Simulation summary

According to r2SCAN+rVV10 with HSE06 band edges, H vacancy in C7H10N2 [P21/c] (site 4e at 0.4 0.13 0.51) (remark: further charges may be stable) has a (0/−) thermodynamic transition level above the valence band edge of 1.90 eV and a (0/−) thermodynamic transition level below the conduction band edge of 2.41 eV.